{"formula": "copper phosphide (CuP4)", "sg": "P21/c, No. 14", "xc": "DFT (r2SCAN)", "volume-normalized absorption cross section of a small nanosphere in water (400–700 nm) [μm²/μm³]": 9.3, "volume-normalized absorption cross section of a small nanosphere in water (700–1350 nm) [μm²/μm³]": 8.5}
{"formula": "Ba-Au-In compound Ba3Au2In3", "sg": "Cmcm, No. 63", "xc": "DFT (r2SCAN)", "volume-normalized absorption cross section of a small nanosphere in water (400–700 nm) [μm²/μm³]": 21, "volume-normalized absorption cross section of a small nanosphere in water (700–1350 nm) [μm²/μm³]": 8.5}
{"formula": "Sc-Pd-Sn compound Sc2Pd5Sn", "sg": "Pbam, No. 55", "xc": "DFT (r2SCAN)", "volume-normalized absorption cross section of a small nanosphere in water (400–700 nm) [μm²/μm³]": 13, "volume-normalized absorption cross section of a small nanosphere in water (700–1350 nm) [μm²/μm³]": 5.6}
{"formula": "Sr2IrPtAl4", "sg": "Amm2", "xc": "DFT (r2SCAN)", "volume-normalized absorption cross section of a small nanosphere in water (400–700 nm) [μm²/μm³]": 28, "volume-normalized absorption cross section of a small nanosphere in water (700–1350 nm) [μm²/μm³]": 6.7}
{"formula": "Sr-Ga compound SrGa3", "sg": "P63/mmc, No. 194", "xc": "DFT (r2SCAN)", "volume-normalized absorption cross section of a small nanosphere in water (400–700 nm) [μm²/μm³]": 12, "volume-normalized absorption cross section of a small nanosphere in water (700–1350 nm) [μm²/μm³]": 5.9}
{"formula": "La-Pd-Cu compound La2Pd5Cu5", "sg": "Pmmm, No. 47", "xc": "DFT (r2SCAN)", "volume-normalized absorption cross section of a small nanosphere in water (400–700 nm) [μm²/μm³]": 17, "volume-normalized absorption cross section of a small nanosphere in water (700–1350 nm) [μm²/μm³]": 4.3}
{"formula": "Sc-Hf-Zr compound Sc2Hf2Zr", "sg": "R-3m, No. 166", "xc": "DFT (r2SCAN)", "volume-normalized absorption cross section of a small nanosphere in water (400–700 nm) [μm²/μm³]": 20, "volume-normalized absorption cross section of a small nanosphere in water (700–1350 nm) [μm²/μm³]": 5.5}
{"formula": "Y-Sc-Ag-Au compound YScAgAu", "sg": "F-43m, No. 216", "xc": "DFT (r2SCAN)", "volume-normalized absorption cross section of a small nanosphere in water (400–700 nm) [μm²/μm³]": 31, "volume-normalized absorption cross section of a small nanosphere in water (700–1350 nm) [μm²/μm³]": 8.2}
{"formula": "Ti-Pd-Cu-Sn compound TiPdCuSn", "sg": "F-43m, No. 216", "xc": "DFT (r2SCAN)", "volume-normalized absorption cross section of a small nanosphere in water (400–700 nm) [μm²/μm³]": 10, "volume-normalized absorption cross section of a small nanosphere in water (700–1350 nm) [μm²/μm³]": 6.1}
{"formula": "LiMgPdSn-type MnFeCoSi", "xc": "DFT (r2SCAN)", "volume-normalized absorption cross section of a small nanosphere in water (400–700 nm) [μm²/μm³]": 6.9, "volume-normalized absorption cross section of a small nanosphere in water (700–1350 nm) [μm²/μm³]": 4.2}
{"formula": "La-Cr-Al compound LaCrAl5", "sg": "P4/mmm, No. 123", "xc": "DFT (r2SCAN)", "volume-normalized absorption cross section of a small nanosphere in water (400–700 nm) [μm²/μm³]": 14, "volume-normalized absorption cross section of a small nanosphere in water (700–1350 nm) [μm²/μm³]": 3.6}
{"formula": "SrNi4GeP2", "sg": "P4/mmm", "xc": "DFT (r2SCAN)", "volume-normalized absorption cross section of a small nanosphere in water (400–700 nm) [μm²/μm³]": 30, "volume-normalized absorption cross section of a small nanosphere in water (700–1350 nm) [μm²/μm³]": 6.2}
{"formula": "Ba2Bi3", "sg": "P4/mbm", "xc": "r²SCAN+rVV10", "volume-normalized absorption cross section of a small nanosphere in water (400–700 nm) [μm²/μm³]": 16, "volume-normalized absorption cross section of a small nanosphere in water (700–1350 nm) [μm²/μm³]": 5.1}
{"formula": "Ir-Au-In compound Ir2AuIn4", "sg": "R-3m, No. 166", "xc": "DFT (r2SCAN)", "volume-normalized absorption cross section of a small nanosphere in water (400–700 nm) [μm²/μm³]": 17, "volume-normalized absorption cross section of a small nanosphere in water (700–1350 nm) [μm²/μm³]": 5.6}
{"formula": "CaPt2Al3", "sg": "C2/m", "xc": "DFT (r2SCAN)", "volume-normalized absorption cross section of a small nanosphere in water (400–700 nm) [μm²/μm³]": 29, "volume-normalized absorption cross section of a small nanosphere in water (700–1350 nm) [μm²/μm³]": 4.0}
{"formula": "Zr2AgC", "sg": "R-3m", "xc": "DFT (r2SCAN)", "volume-normalized absorption cross section of a small nanosphere in water (400–700 nm) [μm²/μm³]": 19, "volume-normalized absorption cross section of a small nanosphere in water (700–1350 nm) [μm²/μm³]": 5.6}
{"formula": "rhodium platinum germanide (RhPtGe2)", "sg": "Pmc21, No. 26", "xc": "DFT (r2SCAN)", "volume-normalized absorption cross section of a small nanosphere in water (400–700 nm) [μm²/μm³]": 9.9, "volume-normalized absorption cross section of a small nanosphere in water (700–1350 nm) [μm²/μm³]": 3.7}
{"formula": "Au-Cd compound AuCd3", "sg": "P63cm, No. 185", "xc": "DFT (r2SCAN)", "volume-normalized absorption cross section of a small nanosphere in water (400–700 nm) [μm²/μm³]": 7.5, "volume-normalized absorption cross section of a small nanosphere in water (700–1350 nm) [μm²/μm³]": 3.7}
{"formula": "Ti-Ta-Mn compound TiTa5Mn6", "sg": "Cmmm, No. 65", "xc": "DFT (r2SCAN)", "volume-normalized absorption cross section of a small nanosphere in water (400–700 nm) [μm²/μm³]": 6.6, "volume-normalized absorption cross section of a small nanosphere in water (700–1350 nm) [μm²/μm³]": 2.6}
{"formula": "La-Au-Al compound La3Au2Al7", "sg": "R-3m, No. 166", "xc": "DFT (r2SCAN)", "volume-normalized absorption cross section of a small nanosphere in water (400–700 nm) [μm²/μm³]": 12, "volume-normalized absorption cross section of a small nanosphere in water (700–1350 nm) [μm²/μm³]": 3.7}
{"formula": "Rh5Si2B", "sg": "Pbam, No. 55", "xc": "DFT (r2SCAN)", "volume-normalized absorption cross section of a small nanosphere in water (400–700 nm) [μm²/μm³]": 17, "volume-normalized absorption cross section of a small nanosphere in water (700–1350 nm) [μm²/μm³]": 4.2}
{"formula": "La-Ni-Ir compound LaNiIr2", "sg": "R-3m, No. 166", "xc": "DFT (r2SCAN)", "volume-normalized absorption cross section of a small nanosphere in water (400–700 nm) [μm²/μm³]": 13, "volume-normalized absorption cross section of a small nanosphere in water (700–1350 nm) [μm²/μm³]": 3.0}
{"formula": "CuIn2Se3S", "sg": "P1, No. 1", "xc": "r²SCAN+rVV10", "volume-normalized absorption cross section of a small nanosphere in water (400–700 nm) [μm²/μm³]": 4.8, "volume-normalized absorption cross section of a small nanosphere in water (700–1350 nm) [μm²/μm³]": 14}
{"formula": "nickel bismuth arsenide (NiBiAs)", "sg": "Pmn21, No. 31", "xc": "DFT (r2SCAN)", "volume-normalized absorption cross section of a small nanosphere in water (400–700 nm) [μm²/μm³]": 12, "volume-normalized absorption cross section of a small nanosphere in water (700–1350 nm) [μm²/μm³]": 3.8}
{"formula": "La2MgNiBi", "sg": "P4/mmm", "xc": "r²SCAN+rVV10", "volume-normalized absorption cross section of a small nanosphere in water (400–700 nm) [μm²/μm³]": 13, "volume-normalized absorption cross section of a small nanosphere in water (700–1350 nm) [μm²/μm³]": 6.1}
{"formula": "Cu-Ag-Au-Ga compound Cu2AgAu2Ga2", "sg": "C2/m, No. 12", "xc": "DFT (r2SCAN)", "volume-normalized absorption cross section of a small nanosphere in water (400–700 nm) [μm²/μm³]": 18, "volume-normalized absorption cross section of a small nanosphere in water (700–1350 nm) [μm²/μm³]": 2.6}
{"formula": "Ni-Rh-Al compound NiRh3Al4", "sg": "P4/mmm, No. 123", "xc": "DFT (r2SCAN)", "volume-normalized absorption cross section of a small nanosphere in water (400–700 nm) [μm²/μm³]": 20, "volume-normalized absorption cross section of a small nanosphere in water (700–1350 nm) [μm²/μm³]": 6.9}
{"formula": "Mo-Mn-Fe compound Mo2Mn3Fe", "sg": "P63/mmc, No. 194", "xc": "DFT (r2SCAN)", "volume-normalized absorption cross section of a small nanosphere in water (400–700 nm) [μm²/μm³]": 8.2, "volume-normalized absorption cross section of a small nanosphere in water (700–1350 nm) [μm²/μm³]": 3.0}
{"formula": "lanthanum yttrium silicide (LaYSi)", "sg": "P4/nmm, No. 129", "xc": "DFT (r2SCAN)", "volume-normalized absorption cross section of a small nanosphere in water (400–700 nm) [μm²/μm³]": 14, "volume-normalized absorption cross section of a small nanosphere in water (700–1350 nm) [μm²/μm³]": 5.5}
{"formula": "yttrium bismuth antimonide (Y6Bi5Sb)", "sg": "C2/m, No. 12", "xc": "r²SCAN+rVV10", "volume-normalized absorption cross section of a small nanosphere in water (400–700 nm) [μm²/μm³]": 12, "volume-normalized absorption cross section of a small nanosphere in water (700–1350 nm) [μm²/μm³]": 4.1}
{"formula": "Ag-Ga-Al compound Ag3Ga2Al4", "sg": "P-1, No. 2", "xc": "DFT (r2SCAN)", "volume-normalized absorption cross section of a small nanosphere in water (400–700 nm) [μm²/μm³]": 7.8, "volume-normalized absorption cross section of a small nanosphere in water (700–1350 nm) [μm²/μm³]": 1.6}
{"formula": "NiIrSn2", "sg": "Pmma", "xc": "DFT (r2SCAN)", "volume-normalized absorption cross section of a small nanosphere in water (400–700 nm) [μm²/μm³]": 18, "volume-normalized absorption cross section of a small nanosphere in water (700–1350 nm) [μm²/μm³]": 5.9}